First-principles data

bilayer of H-MoSeTe (Te-Mo-Se from the bottom) on H-MoSeTe (Se-Mo-Te from the bottom) in AbA AcA stacking, stacking written from the bottom layer up, anion sites capitalized by LDA (remark: not checked against measurements) → energy relative to AbA BaB stacking 94.43 meV per unit cell, interlayer spacing between the facing atomic planes 4.165 Å